First-principles data

- α-cristobalite SiO<sub>2</sub>(101) at a single-silanol coverage of 4.9 groups/nm², etch step (*O)3GeF + HF(g) + H2O(g) → (*O)2GeF2 + *OH + H2O(g) (HF breaking the Ge-O back bond, with H2O as the proton's relay; Ge in place of the reacting Si atom), 1.63 nm² cell: r2SCAN+rVV10 (remark: the saddle covers only a later part of the step; so low a frequency is only rough) lower bound on the transition state's imaginary frequency 81 cm-1